p(2×2)-O on Ru(0001) at a quarter monolayer in hcp hollows, band of the bend of CH bonded to two C and two Ru (one mode per cell) at the reacting site after the step RuCp2 → C10H9Ru* + H* (RuCp2 dissociates at a C-H bond of a ring), 1.0 nm² cell by DFT (PBEsol) (remark: not checked against measurements; the product may have lower forms) → infrared intensity (per cell, field normal to the surface) 8.1 km/mol
hydroxylated α-Al2O3(0001), with 15.3 bridging OH per nm², band of the Al-O stretch of OH bonded to two Al (3 modes per cell) at the reacting site after the step O-H* + HfI4 → O-HfI3* + HI, 1.4 nm² cell by rev-vdW-DF2 (remark: not checked against measurements; the product may have lower forms; less sure, as it couples to atoms that were held) → infrared intensity (per cell, field normal to the surface) 21 km/mol
NH2/H-terminated AlN(10-10) (one NH2 on each surface Al, one H on each surface N), band of the less bonded N-H stretch of hydrogen-bonded NH2 bonded to Al (one mode per cell) at the reacting site after the step N-H* + HfCl4 → N-HfCl3* + HCl, 0.9 nm² cell by DFT (PBEsol) (remark: not checked against measurements; the product may have lower forms; rough, from few k-points) → infrared intensity (per cell, summed over both in-plane directions) 14 km/mol
ZnS(110) (B3 structure) with a partially dissociated H2S layer (1:1 with surface Zn, one-third present as SH + H), band of the wag of SH2 bonded to Zn (mixed with the rock of SH2 bonded to Zn; the lower in wavenumber of 2 such; 2 modes per cell) at the reacting site before the step S-H* + HfCl4 → S-HfCl3* + HCl, 1.2 nm² cell by DFT (PBEsol) (remark: not checked against measurements) → infrared intensity (per cell, field normal to the surface) 5.3 km/mol
otherwise H-covered Si(111), band of the antisymmetric Si-Cl stretch of Cl bonded to Si (one mode per cell) at the reacting site after the step SiHCl3(g) → SiHCl2* + Cl* (at two neighbouring top atoms (bare Si and bare Si)), 1.2 nm² cell by rev-vdW-DF2 (remark: not checked against measurements; the product may have lower forms) → infrared intensity (per cell, field normal to the surface) 1.9 km/mol
Ge(100)-(2×1), with one OH and one H on each dimer, and every OH on the same side of the row, band of the O-H stretch of OH bonded to Ge (4 modes per cell) at the reacting site before the step O-H* + HfCl4 → O-HfCl3* + HCl, 1.3 nm² cell by r2SCAN+rVV10 (remark: not checked against measurements) → infrared intensity (per cell, field normal to the surface) 66 km/mol
α-cristobalite SiO2(101) with 4.9 single silanols per nm², band of the skeletal bend at N bonded to two C and Hf (mixed with the skeletal bend at Hf bonded to three N and two O; bend of OH bonded to Hf and Si; the 3rd highest in wavenumber of 3 such; one mode per cell) at the reacting site after the step O-H* + Hf(NEt2)4 → O-Hf(NEt2)3* + HNEt2, 1.6 nm² cell by DFT (PBEsol) (remark: not checked against measurements; the product may have lower forms; rough, from few k-points) → infrared intensity (per cell, summed over both in-plane directions) 23 km/mol
bare Cu(111), band of the Cu-S stretch of S bonded to C and two Cu (mixed with the skeletal bend at S bonded to C and two Cu; skeletal bend at CH2 bonded to C and S; one mode per cell) at the reacting site after the step EtSH → SEt* + H* (EtSH dissociates at a bond to H), 0.9 nm² cell by r2SCAN+rVV10 (remark: not checked against measurements; the product may have lower forms) → infrared intensity (per cell, field normal to the surface) 1.2 km/mol
β-Si3N4(0001) with 6.0 NH2 and 6.0 NH per nm², band of the antisymmetric N-H stretch of NH2 bonded to Hf (the lower in wavenumber of 2 such; one mode per cell) at the reacting site after the step N-HfCl2(NH2)* + NH3 → N-HfCl(NH2)2* + HCl (earlier: HfCl4 binds at N-H and loses Cl as HCl, then NH3 replaces the grafted group's Cl with NH2, releasing HCl), 1.5 nm² cell by DFT (PBEsol) (remark: not checked against measurements; the product may have lower forms; rough, from few k-points) → infrared intensity (per cell, summed over both in-plane directions) 1.8 km/mol
hydroxylated monoclinic HfO2(-111), with 2.3 terminal OH and 2.3 bridging OH per nm², band of the antisymmetric Hf-O stretch of O bonded to three Hf and Si (mixed with the skeletal bend at Si bonded to three Cl and two O; one mode per cell) at the reacting site after the step O-H* + SiCl4 → O-SiCl3* + HCl, 1.3 nm² cell by rev-vdW-DF2 (remark: not checked against measurements; the product may have lower forms; less sure, as it couples to atoms that were held) → infrared intensity (per cell, field normal to the surface) 24 km/mol
bare Mo(110), band of the C-H stretch of CH3 bonded to two Mo and Pt (the highest in wavenumber of 3 such; one mode per cell) at the reacting site after the step Pt(MeCp)Me3 → Pt(MeCp)Me2* + Me*, 1.1 nm² cell by rev-vdW-DF2 (remark: not checked against measurements; other bonds also changed, which the equation doesn't show; the product may have lower forms) → infrared intensity (per cell, field normal to the surface) 1.3 km/mol
amorphous InGaZnO4 with 6.9 OH per nm², band of the Al-O stretch of OH bonded to Al, Ga and In (mixed with the Ga-O stretch of O bonded to Al, Ga and In; 2 modes per cell) at the reacting site after the step O-H* + O-AlMe2* → (O)2AlMe* + CH4 (earlier: AlMe3 monomer binds at O-H and loses Me as CH4), 1.2 nm² cell by DFT (PBEsol) (remark: not checked against measurements; one small patch, and a learned potential made the glass; another conformer than in r2SCAN+rVV10; the product may have lower forms) → infrared intensity (per cell, field normal to the surface) 2.8 km/mol
hydroxylated m-ZrO2(-111) surface at a bridging OH coverage of 4.5 nm⁻², band of the torsion of OH bonded to Zr (mixed with the bend of OH bonded to Hf and Zr; one mode per cell) at the reacting site after the step O-HfCl3* + H2O → O-HfCl2(OH)* + HCl (earlier: HfCl4 binds at O-H and loses Cl as HCl), 1.3 nm² cell by DFT (PBEsol) (remark: not checked against measurements; the product may have lower forms; rough, from few k-points) → infrared intensity (per cell, summed over both in-plane directions) 340 km/mol
bare (111)-oriented Al, band of the symmetric Mo-O stretch of O bonded to Al and Mo (one mode per cell) at the reacting site after the step MoO2Cl2 → MoO2Cl* + Cl*, 1.1 nm² cell by DFT (PBEsol) (remark: not checked against measurements; the product may have lower forms) → infrared intensity (per cell, field normal to the surface) 8.0 km/mol
bare (111)-oriented Ir, band of the antisymmetric N-C stretch of CH3 bonded to N (mixed with the rock of CH3 bonded to N; the lower in wavenumber of 2 such; 3 modes per cell) at the reacting site after the step Hf(NMe2)4 → Hf(NMe2)3* + NMe2*, 1.0 nm² cell by DFT (PBEsol) (remark: not checked against measurements; the product may have lower forms) → infrared intensity (per cell, field normal to the surface) 0.1 km/mol
bare (111)-oriented Rh, band of the rock of CH3 bonded to In (the highest in wavenumber of 3 such; one mode per cell) at the reacting site after the step InMe3 → InMe2* + Me*, 1.0 nm² cell by DFT (PBEsol) (remark: not checked against measurements; the product may have lower forms) → infrared intensity (per cell, field normal to the surface) 31 km/mol
4H-SiC(0001) slab with one OH adsorbed on every first-layer Si atom, band of the bend of OH bonded to Si (3 modes per cell) at the reacting site before the step O-H* + SiMe3(NMe2) → O-SiMe3* + HNMe2, 1.0 nm² cell by DFT (PBEsol) (remark: not checked against measurements; an idealized termination) → infrared intensity (per cell, field normal to the surface) 89 km/mol
fluorinated wurtzite ZnO(10-10), with 11.9 F per nm², band of the antisymmetric Zn-O stretch of O bonded to four Zn (8 modes per cell), 1.3 nm² cell by r2SCAN+rVV10 (remark: not checked against measurements) → infrared intensity (per cell, field normal to the surface) 100 km/mol